Calculations on titanium nickel germanide (TiNiGe) [Pnma, #62] with r²SCAN yield a formation energy from the elements of -0.7 eV atom⁻¹.
With r²SCAN, we obtain for NbVSn2O8 [Immm] a formation energy from the elements of -2.4 eV atom⁻¹.
Calculations on B2 BrCs with GGA-PBE (remark: doubtful: it includes the strain energy of another functional's geometry) yield a formation energy from the elements of -1.8 eV atom⁻¹. When it is measured, the formation enthalpy is -400 kJ/mol (298 K).
Calculations on GaGeNaO6Si [C2, #5] with GGA-PBEsol yield a formation energy from the elements of -2.2 eV atom⁻¹.
With PET-OMat-S (machine-learned potential), we obtain for Cd2ClI5Mg4P2 [I4/mmm, #139] a formation energy from the elements of -0.7 eV atom⁻¹.
With r²SCAN, we obtain for barium germanide (BaGe3) [R-3m, #166] a formation energy from the elements of -0.3 eV atom⁻¹.
Calculations on BiSbSeTe2 [C2/m, #12] with PBE+D3(BJ) yield a formation energy from the elements of -0.2 eV atom⁻¹.
With LDA, we obtain for Ga2STe2 [Cc, #9] (remark: doubtful: it includes the strain energy of another functional's geometry) a formation energy from the elements of -0.4 eV atom⁻¹.
With GGA-PBE, we obtain for Al2NP [P3m1, #156] a formation energy from the elements of -0.7 eV atom⁻¹.
With PBE+D3(BJ), we obtain for magnesium cadmium mercury telluride (Mg2CdHg3Te6) [C2, #5] (remark: doubtful: it includes the strain energy of another functional's geometry) a formation energy from the elements of -0.4 eV atom⁻¹.
Calculations on Pb5S4Se2Sn [Cmmm, #65] with GGA-PBEsol yield a formation energy from the elements of -0.5 eV atom⁻¹.
Calculations on tungsten molybdenum oxide (WMoO6) [Pm, #6] with LDA (remark: doubtful: it includes the strain energy of another functional's geometry) yield a formation energy from the elements of -2.3 eV atom⁻¹.
Calculations on TiPd3Si3Ge [Pm] with r²SCAN (remark: doubtful: it includes the strain energy of another functional's geometry) yield a formation energy from the elements of -0.4 eV atom⁻¹.
Calculations on WMoAl10 intermetallic [P312, #149] with r²SCAN (remark: doubtful: it includes the strain energy of another functional's geometry) yield a formation energy from the elements of -0.2 eV atom⁻¹.
Calculations on a two-dimensional structure of PtSTe [P3m1, #156] (1L) with LDA (remark: doubtful: it includes the strain energy of another functional's geometry) yield a formation energy from the elements of -0.3 eV atom⁻¹.
Calculations on yttrium scandium indium nitride (YScInN3) [P3m1, #156] with GGA-PBE yield a formation energy from the elements of -1.0 eV atom⁻¹.